Calculated properties

rev-vdW-DF2 run on SiHI₂ adsorbed on F-precovered (15.7 nm⁻²) Si-terminated TaSi₂(10-12), surface cell area 1.53 nm² (remark: the surface itself rearranges; the layer rearranges into a lower form than its reference; the layer has a lower arrangement that the search missed; the search may have missed a lower arrangement of the layer; may include a further rebuilding of the surface) finished: shortest bond between an Si atom of the adsorbate and an Si atom of the surface = 2.45 Å, length of the longest I-Si bond within the adsorbed species = 2.45 Å, intra-adsorbate Si–H bond length = 1.48 Å